Calculated properties

formula  space group  method  ρ_calc [g/cm^3]  energy above the lowest-energy combination of other phases [meV per atom]  energy of cohesion [eV/atom]  total density of states (TDOS) at EF [per eV per atom]
Ag11MnO2  C2/m  r2SCAN  9.55  23  3.30  0.30